Computed values

MgAgAs-type PtTiGe, temperature: 300; Boltzmann equation in PET-OMAD (on a structure that the potential relaxed and DFT didn't); average κ_L at room temperature (MLIP, BTE) 21.90 W m⁻¹ K⁻¹; largest principal value of the lattice thermal conductivity tensor at room temperature (machine learning interatomic potential, phonon BTE) 21.90 W m⁻¹ K⁻¹; Boltzmann-transport lattice thermal conductivity κ_l along the poorest-conducting direction at room temperature from a machine-learned force field 21.9 W m⁻¹ K⁻¹; MLIP-based Boltzmann-transport lattice thermal conductivity anisotropy (highest/lowest direction) at room temperature 1.00; average lattice thermal conductivity without isotope scattering at room temperature from the Boltzmann transport equation with a machine-learned interatomic potential 22.50 W m⁻¹ K⁻¹; phonon ⟨Γ/ω⟩ at room temperature (MLIP, BTE) 0.5 %
WLa6O12 (space group R-3, No. 148), temperature: 300; Boltzmann equation in PET-MAD, on a structure that the potential relaxed and DFT didn't; average κ_L at room temperature (MLIP, BTE) 2.89 W m⁻¹ K⁻¹; largest principal value of the lattice thermal conductivity tensor at room temperature (machine learning interatomic potential, phonon BTE) 3.35 W m⁻¹ K⁻¹; Boltzmann-transport lattice thermal conductivity κ_l along the poorest-conducting direction at room temperature from a machine-learned force field 2.66 W m⁻¹ K⁻¹; MLIP-based Boltzmann-transport lattice thermal conductivity anisotropy (highest/lowest direction) at room temperature 1.26; average lattice thermal conductivity without isotope scattering at room temperature from the Boltzmann transport equation with a machine-learned interatomic potential 2.89 W m⁻¹ K⁻¹; phonon ⟨Γ/ω⟩ at room temperature (MLIP, BTE) 3.4 %
PtCdMgO4 (space group Imma, No. 74), temperature: 300; Boltzmann equation in PET-MAD, on a structure that the potential relaxed and DFT didn't; average κ_L at room temperature (MLIP, BTE) 12.38 W m⁻¹ K⁻¹; largest principal value of the lattice thermal conductivity tensor at room temperature (machine learning interatomic potential, phonon BTE) 17.15 W m⁻¹ K⁻¹; Boltzmann-transport lattice thermal conductivity κ_l along the poorest-conducting direction at room temperature from a machine-learned force field 9.64 W m⁻¹ K⁻¹; MLIP-based Boltzmann-transport lattice thermal conductivity anisotropy (highest/lowest direction) at room temperature 1.78; average lattice thermal conductivity without isotope scattering at room temperature from the Boltzmann transport equation with a machine-learned interatomic potential 12.64 W m⁻¹ K⁻¹; phonon ⟨Γ/ω⟩ at room temperature (MLIP, BTE) 1.2 %
LaNaSe2 (space group I4_1/amd, No. 141), temperature: 300; Boltzmann equation in PET-MAD, on a structure that the potential relaxed and DFT didn't; average κ_L at room temperature (MLIP, BTE) 3.07 W m⁻¹ K⁻¹; largest principal value of the lattice thermal conductivity tensor at room temperature (machine learning interatomic potential, phonon BTE) 3.57 W m⁻¹ K⁻¹; Boltzmann-transport lattice thermal conductivity κ_l along the poorest-conducting direction at room temperature from a machine-learned force field 2.05 W m⁻¹ K⁻¹; MLIP-based Boltzmann-transport lattice thermal conductivity anisotropy (highest/lowest direction) at room temperature 1.74; average lattice thermal conductivity without isotope scattering at room temperature from the Boltzmann transport equation with a machine-learned interatomic potential 3.09 W m⁻¹ K⁻¹; phonon ⟨Γ/ω⟩ at room temperature (MLIP, BTE) 3.3 %
PaLaO4 (space group R-3m, No. 166), temperature: 300; Boltzmann equation in PET-MAD, on a structure that the potential relaxed and DFT didn't; average κ_L at room temperature (MLIP, BTE) 5.29 W m⁻¹ K⁻¹; largest principal value of the lattice thermal conductivity tensor at room temperature (machine learning interatomic potential, phonon BTE) 6.60 W m⁻¹ K⁻¹; Boltzmann-transport lattice thermal conductivity κ_l along the poorest-conducting direction at room temperature from a machine-learned force field 4.64 W m⁻¹ K⁻¹; MLIP-based Boltzmann-transport lattice thermal conductivity anisotropy (highest/lowest direction) at room temperature 1.42; average lattice thermal conductivity without isotope scattering at room temperature from the Boltzmann transport equation with a machine-learned interatomic potential 5.29 W m⁻¹ K⁻¹; phonon ⟨Γ/ω⟩ at room temperature (MLIP, BTE) 3.5 %
HfCs2As2 (space group Ibam, No. 72), temperature: 300; Boltzmann equation in PET-OMAD, on a structure that the potential relaxed and DFT didn't; average κ_L at room temperature (MLIP, BTE) 0.61 W m⁻¹ K⁻¹; largest principal value of the lattice thermal conductivity tensor at room temperature (machine learning interatomic potential, phonon BTE) 1.14 W m⁻¹ K⁻¹; Boltzmann-transport lattice thermal conductivity κ_l along the poorest-conducting direction at room temperature from a machine-learned force field 0.25 W m⁻¹ K⁻¹; MLIP-based Boltzmann-transport lattice thermal conductivity anisotropy (highest/lowest direction) at room temperature 4.61; average lattice thermal conductivity without isotope scattering at room temperature from the Boltzmann transport equation with a machine-learned interatomic potential 0.61 W m⁻¹ K⁻¹; phonon ⟨Γ/ω⟩ at room temperature (MLIP, BTE) 4.0 %
AgSr2ReO6 (space group P21/c), temperature: 300; Boltzmann equation in PET-MAD, on a structure that the potential relaxed and DFT didn't; average κ_L at room temperature (MLIP, BTE) 1.60 W m⁻¹ K⁻¹; largest principal value of the lattice thermal conductivity tensor at room temperature (machine learning interatomic potential, phonon BTE) 1.83 W m⁻¹ K⁻¹; Boltzmann-transport lattice thermal conductivity κ_l along the poorest-conducting direction at room temperature from a machine-learned force field 1.45 W m⁻¹ K⁻¹; MLIP-based Boltzmann-transport lattice thermal conductivity anisotropy (highest/lowest direction) at room temperature 1.26; average lattice thermal conductivity without isotope scattering at room temperature from the Boltzmann transport equation with a machine-learned interatomic potential 1.60 W m⁻¹ K⁻¹; phonon ⟨Γ/ω⟩ at room temperature (MLIP, BTE) 4.6 %
Ga2SiAs2 (space group Cm, No. 8), temperature: 300, grain: 50; Boltzmann equation in PET-MAD, on a structure that the potential relaxed and DFT didn't; average κ_L at room temperature (MLIP, BTE) 24.70 W m⁻¹ K⁻¹; largest principal value of the lattice thermal conductivity tensor at room temperature (machine learning interatomic potential, phonon BTE) 30.52 W m⁻¹ K⁻¹; Boltzmann-transport lattice thermal conductivity κ_l along the poorest-conducting direction at room temperature from a machine-learned force field 20.34 W m⁻¹ K⁻¹; MLIP-based Boltzmann-transport lattice thermal conductivity anisotropy (highest/lowest direction) at room temperature 1.50; average lattice thermal conductivity without isotope scattering at room temperature from the Boltzmann transport equation with a machine-learned interatomic potential 25.15 W m⁻¹ K⁻¹; phonon ⟨Γ/ω⟩ at room temperature (MLIP, BTE) 0.4 %
InBiO4 (space group Cmmm, No. 65), temperature: 300; Boltzmann equation in PET-MAD, on a structure that the potential relaxed and DFT didn't; average κ_L at room temperature (MLIP, BTE) 18.68 W m⁻¹ K⁻¹; largest principal value of the lattice thermal conductivity tensor at room temperature (machine learning interatomic potential, phonon BTE) 26.09 W m⁻¹ K⁻¹; Boltzmann-transport lattice thermal conductivity κ_l along the poorest-conducting direction at room temperature from a machine-learned force field 11.68 W m⁻¹ K⁻¹; MLIP-based Boltzmann-transport lattice thermal conductivity anisotropy (highest/lowest direction) at room temperature 2.23; average lattice thermal conductivity without isotope scattering at room temperature from the Boltzmann transport equation with a machine-learned interatomic potential 18.70 W m⁻¹ K⁻¹; phonon ⟨Γ/ω⟩ at room temperature (MLIP, BTE) 1.2 %
TmKS2 (space group R-3m, No. 166), temperature: 300; Boltzmann equation in PET-OMat, on a structure that the potential relaxed and DFT didn't; average κ_L at room temperature (MLIP, BTE) 3.85 W m⁻¹ K⁻¹; largest principal value of the lattice thermal conductivity tensor at room temperature (machine learning interatomic potential, phonon BTE) 4.75 W m⁻¹ K⁻¹; Boltzmann-transport lattice thermal conductivity κ_l along the poorest-conducting direction at room temperature from a machine-learned force field 2.04 W m⁻¹ K⁻¹; MLIP-based Boltzmann-transport lattice thermal conductivity anisotropy (highest/lowest direction) at room temperature 2.32; average lattice thermal conductivity without isotope scattering at room temperature from the Boltzmann transport equation with a machine-learned interatomic potential 3.86 W m⁻¹ K⁻¹; phonon ⟨Γ/ω⟩ at room temperature (MLIP, BTE) 2.1 %
RhBaLiS3 (space group Cmcm, No. 63), temperature: 300; Boltzmann equation in PET-MAD, on a structure that the potential relaxed and DFT didn't; average κ_L at room temperature (MLIP, BTE) 7.01 W m⁻¹ K⁻¹; largest principal value of the lattice thermal conductivity tensor at room temperature (machine learning interatomic potential, phonon BTE) 10.33 W m⁻¹ K⁻¹; Boltzmann-transport lattice thermal conductivity κ_l along the poorest-conducting direction at room temperature from a machine-learned force field 4.51 W m⁻¹ K⁻¹; MLIP-based Boltzmann-transport lattice thermal conductivity anisotropy (highest/lowest direction) at room temperature 2.29; average lattice thermal conductivity without isotope scattering at room temperature from the Boltzmann transport equation with a machine-learned interatomic potential 7.07 W m⁻¹ K⁻¹; phonon ⟨Γ/ω⟩ at room temperature (MLIP, BTE) 1.3 %
InScAu2S4 (space group C2/m, No. 12), temperature: 300; Boltzmann equation in PET-MAD, on a structure that the potential relaxed and DFT didn't; average κ_L at room temperature (MLIP, BTE) 5.61 W m⁻¹ K⁻¹; largest principal value of the lattice thermal conductivity tensor at room temperature (machine learning interatomic potential, phonon BTE) 7.77 W m⁻¹ K⁻¹; Boltzmann-transport lattice thermal conductivity κ_l along the poorest-conducting direction at room temperature from a machine-learned force field 4.13 W m⁻¹ K⁻¹; MLIP-based Boltzmann-transport lattice thermal conductivity anisotropy (highest/lowest direction) at room temperature 1.88; average lattice thermal conductivity without isotope scattering at room temperature from the Boltzmann transport equation with a machine-learned interatomic potential 5.62 W m⁻¹ K⁻¹; phonon ⟨Γ/ω⟩ at room temperature (MLIP, BTE) 2.1 %